Computed values

Calculations on AgVOF$_{4}$ [P2$_{1}$/c] with DFT (r2SCAN) yield a rms displacement along one axis at 0 K (Ag) of 0.052 Å, a rms displacement along one axis at 0 K (V) of 0.046 Å, a rms displacement along one axis at 0 K (O) of 0.073 Å and a rms displacement along one axis at 0 K (F) of 0.071 Å.
Calculations on MnGa [R$\bar{3}$m] with DFT (r2SCAN) yield a rms displacement along one axis at 0 K (Mn) of 0.043 Å and a rms displacement along one axis at 0 K (Ga) of 0.046 Å.
With DFT (r2SCAN), we obtain for ordered Ga$_{0.75}$Al$_{0.25}$P [I$\bar{4}$2m] a rms displacement along one axis at 0 K (Ga) of 0.042 Å, a rms displacement along one axis at 0 K (Al) of 0.050 Å and a rms displacement along one axis at 0 K (P) of 0.047 Å.
Calculations on AuCrTe$_{4}$ [P2/m] with r2SCAN+rVV10 yield a rms displacement along one axis at 0 K (Au) of 0.036 Å, a rms displacement along one axis at 0 K (Cr) of 0.044 Å and a rms displacement along one axis at 0 K (Te) of 0.039 Å.
With r2SCAN+rVV10, we obtain for alpha-TiNI [Pmmn] a rms displacement along one axis at 0 K (Ti) of 0.043 Å, a rms displacement along one axis at 0 K (N) of 0.054 Å and a rms displacement along one axis at 0 K (I) of 0.043 Å.
With r2SCAN+U, we obtain for ScVO3 [R-3] a rms displacement along one axis at 0 K (Sc) of 0.040 Å, a rms displacement along one axis at 0 K (V) of 0.037 Å and a rms displacement along one axis at 0 K (O) of 0.054 Å.
Calculations on HgInAsSe [R3m] with r2SCAN+rVV10 yield a rms displacement along one axis at 0 K (Hg) of 0.049 Å, a rms displacement along one axis at 0 K (In) of 0.044 Å, a rms displacement along one axis at 0 K (As) of 0.044 Å and a rms displacement along one axis at 0 K (Se) of 0.046 Å.
Calculations on Zn$_{2}$MnSbO$_{6}$ [P1] with r2SCAN+U yield a rms displacement along one axis at 0 K (Zn) of 0.043 Å, a rms displacement along one axis at 0 K (Mn) of 0.038 Å, a rms displacement along one axis at 0 K (Sb) of 0.029 Å and a rms displacement along one axis at 0 K (O) of 0.054 Å.